- third transition state in the aqueous cleavage of the W-O bond of WO2(OH)-OWO2OH (a cluster model of WO3) by H2O2 (keeping its O-O bond), 3 further explicit waters, etchant at 1 mol/L, a path on which the metal first binds the new group; at this point: W-O breaks: ωB97M-V/SMD//B3LYP-D4 intrinsic atomic orbital (IAO) charge on the W center 2.11 e, IAO partial charge of the leaving oxygen atom -0.81 e
- amorphous Al2O3 layer between (001)-oriented TaN electrodes with an additional 4.8 oxygen atoms per square nanometre, added Al atom (bonded to 1 O at 1.76 Å and 3 N at 1.83 to 2.00 Å; 0.3 Å outside the electrode's outer plane) at Al on Ta's site (0.3 Å outside the electrode's outer plane) in a stack: PBEsol ΔSCF on r2SCAN geometries (remark: atoms' shifts narrowly missed their lab check; one small model of the interface; the stack has a lower, rebuilt form; the oxide's binding energies are probably too high) Al 2p binding energy relative to the Fermi level, calibrated to one measured line 74.34 eV
- the reaction CHCHO* → HCO* + CH* on Mo(110): optB88-vdW//rev-vdW-DF2 (remark: the same calculation in rev-vdW-DF2 missed its lab check) energy barrier for the surface reaction from the adsorbed initial state 0.74 eV
- zinc-blende InP [F-43m], interstitial Li, charge +1, no free-carrier scattering, 1e20 defects/cm³: r2SCAN + T-matrix and Boltzmann transport (remark: this method missed its lab check on dopants that give free carriers; the defect's scattering is probably a little low) phonon thermal conductivity at room temperature with mean free paths limited to 20 nm by boundary scattering 4.12 W/m·K, phonon thermal conductivity at room temperature with mean free paths limited to 100 nm by boundary scattering 10.2 W/m·K, phonon thermal conductivity at room temperature with mean free paths limited to 1000 nm by boundary scattering 24.2 W/m·K
- baddeleyite-type hafnium oxide, Mg(Hf), charge -1, spin 1/2, about C1 symmetry, nucleus: O with 2 Hf at 1.98 to 2.06 Å and 1 Mg at 2.02 Å, 2.78 Å from the atom with the most spin: DD-PBE0 on HSE06 geometries (remark: this charge is never the stable one) isotropic hyperfine interaction with the oxygen-17 nucleus -5.09 MHz, electron–nuclear dipolar coupling constant T for ¹⁷O (A∥ = A_iso + 2T) -4.24 MHz, ¹⁷O nuclear quadrupole coupling e²Qq/h 0.82 MHz, N↑ − N↓ in the atom's Voronoi cell 0.023 electrons
- a single Ta adatom on Cu(110): r2SCAN+rVV10 (remark: this method missed its lab check on barriers; the adatom is metastable, as it's lower once it enters or rearranges the surface) ΔE_hop, easy direction 0.123 eV, activation energy for surface diffusion by hopping, second-lowest-barrier direction 2.238 eV, surface exchange barrier 0.123 eV
- isolated neutral Cr–Pb atom pair, Φ = V/V_C, with V_C the bare-nucleus Coulomb repulsion, lowest electronic state found: scalar-relativistic r2SCAN (remark: not checked against measurements; lacks spin-orbit coupling, which matters here) screening function of the repulsive pair potential at 1.6 Å 0.000906, screening function of the repulsive pair potential at 1.8 Å 0.000395, screening function of the repulsive pair potential at 2 Å 0.000133, screening function of the repulsive pair potential at 2.2 Å 4.15e-06, screening function of the repulsive pair potential at 2.4 Å -6.76e-05
- α-cristobalite SiO2(101) surface with 4.9 Si-CH3 groups per nm², F atom (bonded to Si of the surface) of reacted WF6 (split into CH3F5W (with CH3 from the slab, with no bond to the surface) and F (on Si)), coverage 0.61 × 10¹⁴ cm⁻²: PBEsol ΔSCF on r2SCAN+rVV10 geometries (remark: its lab check passed, but had no case like this; other products may be lower) F 1s binding energy (referenced to the vacuum level of the adsorbate-free surface, calibrated to one measured line) 691.60 eV
- Al-terminated D023 Al3Zr(101) with a flat, clean surface, cut with its top layer 0.49 Å above the next (Al) layer, termination variant 1, primitive surface cell: LAK + Boltzmann transport (remark: the same calculation in r2SCAN missed its lab check on pure metals) surface diffuseness 1 − p (0 = fully specular) 0.514, surface-scattering contribution to the resistivity–thickness product per surface, thick-film limit, averaged over current directions 24.59 μΩ cm nm, surface-scattering contribution to the resistivity–thickness product per surface, thick-film limit, current along [010] 5.82 μΩ cm nm, surface-scattering contribution to the resistivity–thickness product per surface, thick-film limit, current along [10-1] 43.61 μΩ cm nm, diffuse fraction (1 − p) for the unrelaxed atomic positions, 0 for mirror-like reflection 0.520, resistivity size-effect coefficient per surface, Δρ × t, thick-film limit, diffuse limit (p = 0) 47.87 μΩ cm nm
- wurtzite aluminum nitride [P6_3mc], Si(Al), ground-state configuration in each charge state: r²SCAN (remark: one charge would lose its carrier to a band; not checked against measurements) E(+/-) - E_VBM 4.95 eV, pressure coefficient of the energy separation from the VBM up to the (+1/-1) level 20 meV/GPa, rate of change with pressure of E_C − E_T for the (+1/-1) level 22 meV/GPa
- rutile TiO2 with 2 Al for Ti and 1 O vacancy in 8 formula units, lowest arrangement found, (101) film strained 50% of the way to the lattice of RuO2, space group P1, the ideal rutile cell's axes, single domain at 0 K and fixed strain: GGA-PBEsol (remark: the same calculation in r2SCAN+rVV10 missed its lab check; undoped rutile TiO2 comes out much too soft) ΔD/(ε_0 ΔE) normal to the film between E = ±1 MV/cm 65.9, out-of-plane polarization change ΔP_⊥ under a field of 1 MV/cm applied in the stiffer sense 5.52 μC cm⁻², out-of-plane W_st at 1 MV/cm (stiffer field polarity) 2.68 J/cm³
- Ru(0001)-(2×2) with 0.25 ML of O in hcp sites, C atom (bonded to N and 2 C; 2.8 Å above the adsorbate-free surface's top heavy atom) of intact adsorbed benzotriazole, coverage 0.99 × 10¹⁴ cm⁻²: PBEsol ΔSCF on r2SCAN+rVV10 geometries (remark: not checked against measurements) core-level C 1s binding-energy shift (relative to C bonded to N and 2 C in gaseous benzotriazole, 1.36, 1.39 and 1.41 Å from its heavy neighbours, after adding the adsorbate-free surface's work function) -0.78 eV
- transition state of the gas-phase oxidative addition Rh(acac)(cod) + HCl → RhH(acac)(cod)Cl, singlet path; acac: acetylacetonate, cod: 1,5-cyclooctadiene: ωB97X-D3(BJ) interatomic distance R(Cl-H) of the cleaving bond 1.66 angstrom, Mayer bond index of the breaking Cl···H bond 0.40, d(Rh–Cl) of the forming bond 2.48 angstrom, Mayer bond order of the developing rhodium–chlorine bond 0.58, d(Rh–H) of the forming bond 1.59 angstrom, Mayer bond order of the developing rhodium–hydrogen bond 0.54
- P21/c ZrO2 co-doped with 6.25% La and 6.25% Al on the cation sublattice, charge-compensated by vacancies on 3.12% of O sites, zero stress, one Zr28La2Al2O62 special quasirandom structure (SQS): GGA-PBEsol (remark: not checked against measurements) mean high-frequency relative permittivity 5.15
- polar orthorhombic (Pca21) HfO2 with Si on 6.25% of the cation sites, (001) film at -2% biaxial strain, one quasi-random Hf30Si2O64 cell, uniform polarization reversal with the polar and spacer layers swapping roles: LDA (remark: not checked against measurements) switching barrier E_b 53.3 meV per formula unit, energy difference between the reversed and initial states at fixed dopant positions 0.0 meV per formula unit, P_sp (half the switching charge along c) 53.8 μC cm⁻²
- amorphous Ga-Zn mixed oxide with a molar Ga-to-Zn ratio of 1:2, Ga atom (neighbours O at 1.80, 1.85, 1.85 and 1.87 Å; nearest metal Ga at 2.93 Å; 3.14 Å from the defect) at interstitial H (charge +1; as a hydroxyl; nearest metals Zn at 2.3 Å, Ga at 2.4 Å, Ga at 2.8 Å, Zn at 3.0 Å and Zn at 3.1 Å): LAK ΔSCF on r2SCAN geometries (remark: not checked against measurements; a learned potential made the glass; includes a lasting rearrangement of the glass; without the cell's charged background, about 0.2 eV higher per unit of positive charge) Ga 2p core-level shift (CLS) from the mean Ga binding energy in the pristine film -0.01 eV
- a-InGaZnO4 (cooling rate 3 K/ps), Ga atom (bonded to 5 O at 1.89 to 1.99 Å), non-defective cell, melt-quench realization 8: r²SCAN (remark: such values missed their lab check; a learned potential made the glass) ⁷¹Ga quadrupolar coupling constant C_Q 4.3 MHz, asymmetry parameter of the nuclear quadrupole interaction 0.30
- an isolated pair of neutral Ge and Ba atoms, lowest electronic state found, spin-unrestricted: scalar-relativistic r2SCAN ⟨S²⟩ value at R = 0.7 Å 6.02, ⟨S²⟩ value at R = 0.8 Å 0.00, ⟨S²⟩ value at R = 0.9 Å 0.00, ⟨S²⟩ value at R = 1 Å 0.00, ⟨S²⟩ value at R = 1.1 Å 0.00, ⟨S²⟩ value at R = 1.2 Å 0.00
- cubic titanium nitride [Fm-3m], densely packed B-step with triangular microfacets on the N termination of the (111) surface, unreconstructed, one layer high, from the vicinal (553) surface with terraces 11.2 Å wide, second lowest-energy edge termination in PBEsol at midway chemical potentials, whose least coordinated atom is N with 2 neighbours, with 0.33 more N atoms per period than the crystal and its terraces would have, mean over the N atoms with 3 neighbours within 2.53 Å: GGA-PBEsol outward displacement from the bulk position normal to the vicinal surface -0.19 angstrom, mean bond strain with respect to the bulk crystal -9.4 %
- otherwise H-covered Si(001)-2×1, reaction SiH4(g) → SiH3* + H* (dissociative adsorption) at the two atoms of one dimer (bare Ge and bare Ge), 2.36 nm² cell: rev-vdW-DF2//r2SCAN+rVV10 (remark: not checked against measurements) precursor-state adsorption energy before reaction (negative = bound) -0.28 eV, ΔE_rxn from the separated reactants to the product -1.51 eV
- splitting of chemisorbed CH2NH2 into adsorbed CHNH2 and a hydrogen adatom on Si-terminated TaSi2(10-12): rev-vdW-DF2 C-H bond length in the transition state (breaking bond) 1.58 angstrom, transition-state imaginary-mode wavenumber with immobile slab atoms, sign dropped 995 cm^-1, net atomic Bader charges summed over the adsorbate in the transition state -1.04 e, ZPE correction to the forward barrier -0.16 eV
- pristine Au(111), ordered monolayer of the phosphonic acid C18H39O3P (R-PO(OH)2 → RPO3H* + ½ H2, R = octadecyl), 3.43 molecules/nm², 1 per cell: optB88-vdW on rev-vdW-DF2 geometries (remark: this kind of calculation missed its lab check; such changes were mostly too negative; noisy by about 0.05 eV; without the herringbone reconstruction) work function difference (coated minus uncoated) -0.76 eV
- H2O2 + Cl → OOH + HCl reaction with all species adsorbed on Rh(111): rev-vdW-DF2 (remark: not checked against measurements; a bond is so stretched that an adsorbate may be little more than its pieces) surface reaction energy ΔE, each adsorbate in its own cell 1.26 eV
- polar orthorhombic (space group No. 29) ZrO2 co-substituted with Y (6.25% of cation sites) and Ge (3.12% of cation sites) plus compensating O-site vacancies (1.56% of O sites), fully relaxed, one Zr29Y2GeO63 special quasirandom structure (SQS), single-domain, x_1 along the long axis and x_3 along P, with P referenced to fluorite: GGA-PBEsol (remark: not checked against measurements) stress-form piezoelectric constant (e31) -0.95 C/m², stress-form piezoelectric constant (e32) -1.52 C/m², stress-form piezoelectric constant (e15) -0.03 C/m², stress-form piezoelectric constant (e24) 0.77 C/m²
- amorphous In-Zn mixed oxide with a molar In-to-Zn ratio of 1:5, Zn atom (neighbours O at 1.91, 1.96 and 2.00 Å; H at 1.70 Å; nearest metal Zn at 2.84 Å; 1.7 Å from the defect) at an O vacancy holding two H (charge +2; as one H on metal and a hydroxyl; the missing O was bonded to 1 In and 3 Zn; nearest metals Zn at 1.9 Å, Zn at 2.2 Å, In at 2.3 Å, Zn at 2.8 Å and Zn at 3.1 Å): r2SCAN ΔSCF (remark: not checked against measurements; a learned potential made the glass; without the cell's charged background, about 0.2 eV higher per unit of positive charge) Zn 2p core-level shift (CLS) from the mean Zn binding energy in the pristine film 0.35 eV
- amorphous Al2O3 with 7.2 OH per nm², CF3C2H4SH adsorbed, 1.11 nm² cell, gas at 10 Pa: transition-state theory on r2SCAN+rVV10 (remark: not checked against measurements; one patch of a glass that a learned potential made; the slab has a lower form) log₁₀ of the equilibrium fractional surface coverage of the undissociated molecule at 250 °C, reactions excluded -5.4
- amorphous Ga-Zn oxide (Ga:Zn = 1:1), 36 Zn atoms, defect-free, quenched sample 1: r²SCAN (remark: not checked against measurements; a learned potential made the glass) mean Zn 1s core-level binding-energy shift in the initial-state approximation for the 29 sites bonded to 4 O, with respect to the mean of all Zn sites 0.01 eV, mean Zn 1s core-level binding-energy shift in the initial-state approximation for the 7 sites bonded to 5 O, with respect to the mean of all Zn sites -0.05 eV
- bcc tungsten, O(i), minimum-energy geometry along the jump path: r²SCAN (remark: the same calculation in PBEsol missed its lab check) minimum principal component of the elastic dipole tensor (positive = expansive) 18.1 eV, P_2, elastic dipole tensor eigenvalue with P_1 ≤ P_2 ≤ P_3 (positive for expansion) 19.1 eV, highest principal component of the elastic dipole tensor, P_max (positive for expansion of the host) 19.1 eV
- wurtzite-structure AlN with 45.8% of its cation sites occupied by Sc, zero stress, one Al26Sc22N48 special quasirandom structure (SQS), single-domain: r2SCAN+rVV10 (remark: uncertain, as one strain is very soft; functionals disagree widely) piezoelectric coefficient d33 73.4 pm/V
- pseudomorphic Ni on monolayer h-BN: rev-vdW-DF2 (remark: the same calculation in r2SCAN+rVV10 missed its lab check on wetting; the program warned about an electronic state; a layer relaxed to another structure in this method) E_b per atom at 1 ML vs. free atoms (positive = bound) 3.50 eV
- gas-phase reaction GeCl3(OEt) → GeCl3(OH) + C2H4: r2SCAN-D4//PBE0-D3(BJ) (remark: not checked against measurements) one-step activation enthalpy at 298 K 225.2 kJ mol⁻¹
- gaseous [Sc(NHMe)3]2: PBE0-D3(BJ) molecular dipole moment 0.01 D, HOMO energy, E_HOMO -5.93 eV, theoretical ΔE_HOMO-LUMO 5.35 eV, zero-point energy (ZPE) 840.0 kJ mol⁻¹, standard molar entropy at 298 K 714 J/(mol K), strongest infrared absorption peak, harmonic wavenumber 2974 cm^-1